First-principles data

CuO2Sn (P4mm), substitutional Ga impurity at the Cu site (GaCu), Ga doping level: 12.5% by DFT (LDA) => near-Fermi-level density of states (DOS, window half-width ≈ 0.4 eV) 0.246 states/eV per atom
B20 NiSi (P2_13), substitutional Bi impurity at the Si site (BiSi), Bi doping level: 25% by revPBE => near-Fermi-level density of states (DOS, window half-width ≈ 0.4 eV) 0.499 states/eV per atom
AuSbTe2 (R3m), substitutional Co impurity at the Au site (CoAu), site fraction 1/7 by DFT-PBEsol => near-Fermi-level density of states (DOS, window half-width ≈ 0.4 eV) 0.576 states/eV per atom
Ni2PdPtSi4 (Pm) by DFT-PBEsol => near-Fermi-level density of states (DOS, window half-width ≈ 0.4 eV) 0.310 states/eV per atom
Ti7WC4 (R3m) by DFT-PBE => near-Fermi-level density of states (DOS, window half-width ≈ 0.4 eV) 0.639 states/eV per atom
RhPt (R-3m), neutral O interstitial, 32-atom cell by DFT-PBEsol => near-Fermi-level density of states (DOS, window half-width ≈ 0.4 eV) 1.484 states/eV per atom
TiAl3-type Ga3Ta by DFT-PBEsol => near-Fermi-level density of states (DOS, window half-width ≈ 0.4 eV) 0.261 states/eV per atom
AlC4Nb6Si (P-6m2) by DFT-PBE => near-Fermi-level density of states (DOS, window half-width ≈ 0.4 eV) 0.370 states/eV per atom
CSi5 (P-6m2), substitutional Sb impurity at the Si site (SbSi) (site 5 of 5), site fraction 1/30 by DFT-r2SCAN => near-Fermi-level density of states (DOS, window half-width ≈ 0.4 eV) 0.147 states/eV per atom
AgLaSb2 (P4/nmm), substitutional Bi impurity at the Sb site (BiSb) (4-fold site), Bi doping level: 25% by DFT-r2SCAN => near-Fermi-level density of states (DOS, window half-width ≈ 0.4 eV) 0.295 states/eV per atom
CNTi2 (R-3m), neutral N-on-C antisite (NC), periodic cell with 28 atoms by DFT (LDA) => near-Fermi-level density of states (DOS, window half-width ≈ 0.4 eV) 0.322 states/eV per atom
C15 HfV2, neutral Hf-on-vanadium antisite (Hf_V), periodic cell with 24 atoms by DFT-r2SCAN => near-Fermi-level density of states (DOS, window half-width ≈ 0.4 eV) 1.807 states/eV per atom
C5HfN3Zr7 (Cm) by DFT-r2SCAN => near-Fermi-level density of states (DOS, window half-width ≈ 0.4 eV) 0.213 states/eV per atom, ΔE_mix vs. C2/m HfZr7N8 and C2/m HfZr7C8 -57.57 meV per atom
OTi2Zr (Cmmm), substitutional W impurity at the Zr site (WZr) (14-fold site), W doping level: 25% by DFT-r2SCAN => near-Fermi-level density of states (DOS, window half-width ≈ 0.4 eV) 0.690 states/eV per atom
ScTe (P63/mmc), Cl substituting for Te (site 1 of 2), 6.25% Cl by DFT-PBE => near-Fermi-level density of states (DOS, window half-width ≈ 0.4 eV) 0.692 states/eV per atom
Al3CuPt (P3m1), neutral Al-on-Cu antisite (AlCu), periodic cell with 30 atoms by DFT-PBEsol => near-Fermi-level density of states (DOS, window half-width ≈ 0.4 eV) 0.251 states/eV per atom